First-principles data

| crystal | space group | system | theory | remark | result |
|---|---|---|---|---|---|
| gaseous AsOF2 | - | name: difluorooxoarsenic | r²SCAN-D4//ωB97X-D3(BJ) | not checked against measurements | vertical ionization energy 11.97 eV; adiabatic ionization energy 11.03 eV; vertical electron affinity 3.50 eV; adiabatic electron affinity 3.87 eV; anion vertical detachment energy 4.12 eV |
| RuCp2 adsorbed on fluorinated monoclinic ZrO2(-111), with 18.0 F per nm² | - | coverage 0.75 per nm², intact | r²SCAN+rVV10 | the surface is metastable, as it has a lower form; a bond of the surface opens | deformation energy of the surface 2.54 eV; deformation energy of the adsorbate 0.29 eV; interaction energy of the deformed adsorbate and surface -3.53 eV; nonlocal dispersion term of the adsorption energy -0.35 eV |
| Si-terminated PtSi(011) with one Si atom in the surface plane replaced by Ta | - | lattice constants ordered b < a < c, tantalum displaced from the site upon relaxation | rev-vdW-DF2 | a host atom moved far off its site | height of Ta above the clean surface's top atoms -0.51 Å; displacement of Ta from the lattice site 1.00 Å; distance from Ta to the nearest Pt 2.48 Å; distance from Ta to the nearest Si 2.51 Å; Bader charge of Ta 1.24 e; largest displacement of a host atom 1.50 Å |
| cyclo[CH2CH2CH2CHCH]* on Ir(211) | - | - | rev-vdW-DF2 | this method missed its lab check | adsorption energy (negative if bound) -2.20 eV; formation energy (against CH4(g) and H2(g)) 2.61 eV |
| otherwise H-passivated 4H-SiC(0001) surface with bilayer-high steps | - | reaction SiH2Cl2(g) → SiHCl2* + H* (dissociative adsorption; SiHCl2 goes to the C atom and H to the Si atom) at an atom of a step's edge and a top atom bonded to it (bare C and bare Si), 2.62 nm² surface cell | transition-state theory on rev-vdW-DF2//r²SCAN+rVV10 | r2SCAN+rVV10 missed its lab check on barriers | log10 of the rate of crossing the barrier in s⁻¹ (from the gas at 1 Torr, per free site, 1100 °C) 1.9; log10 of the rate of crossing the barrier in s⁻¹ (from the gas at 1 Torr, per free site, 1350 °C) 1.9; log10 of the rate of crossing the barrier in s⁻¹ (from the gas at 1 Torr, per free site, 1600 °C) 1.9; log10 of the rate constant of crossing the barrier in s⁻¹ (from the adsorbed state, 1100 °C) 10.9; log10 of the rate constant of crossing the barrier in s⁻¹ (from the adsorbed state, 1350 °C) 11.0; log10 of the rate constant of crossing the barrier in s⁻¹ (from the adsorbed state, 1600 °C) 11.2 |
| aqueous half-reaction [Cr(OH)(H2O)5]²⁺ + H⁺ + e⁻ ⇌ [Cr(H2O)6]²⁺ | - | - | LC-ωPBE-D3(BJ)/SMD//B3LYP-D4 with no outer waters | the same calculation in ωB97M-V/SMD missed its lab check; the method's mean absolute error on like measurements is 0.44 V | standard reduction potential vs SHE 0.28 V |
| rutile SnO2 | P42/mnm | Ca on Sn's site | DFT-r2SCAN | - | Bader charge of the Ca atom (defect charge 0) 1.57 e; Bader charge of the Ca atom (defect charge -2) 1.58 e |
| the gas-phase dissociative ionization e⁻ + GeH2(SiH3) → GeH2⁺ (as loosely held pieces) + SiH3 + 2 e⁻ | - | - | ωB97M-V//ωB97X-D3(BJ) | not checked against measurements | thermochemical threshold energy at 0 K 10.76 eV |
| amorphous InGaZnO4 | - | Ga atom (bonded to 5 O; 3.82 Å from the defect) at an O vacancy (charge 0; the missing O was bonded to 3 In and 1 Zn; nearest metals Zn at 1.6 Å, In at 1.6 Å, In at 2.3 Å, In at 2.5 Å and Ga at 3.6 Å) | LAK on r²SCAN geometries | such values missed their lab check; a learned potential made the glass; the sign means little, as η is near 1 | quadrupole coupling C_Q of ⁷¹Ga 13.7 MHz |
| the reactant complex of the gas-phase abstraction Cu(acac)2 + OH → Cu(CH3C(O)CHC(CH2)O)(acac) + H2O | - | triplet; acac: acetylacetonate | PBE0-D3(BJ)//ωB97X-D3(BJ) | not checked against measurements | enthalpy at 298 K relative to the separated reactants -50.5 kJ/mol |
| gaseous Pd(CO)3 | - | name: tricarbonylpalladium | ωB97M-V//ωB97X-D3(BJ) | - | C 2p share of the extra electron's orbital in the relaxed anion 65 %; O 2p share of the extra electron's orbital in the relaxed anion 22 %; share of the extra electron's orbital in the relaxed anion that lies outside the free atoms' occupied shells 13 %; root-mean-square radius of the extra electron's orbital in the relaxed anion 2.5 Å |
| NbNiGe | Pnma | r2SCAN structure, axes b < a < c | DFT-PBEsol | - | mean Fermi velocity 2.59 ×10⁵ m/s |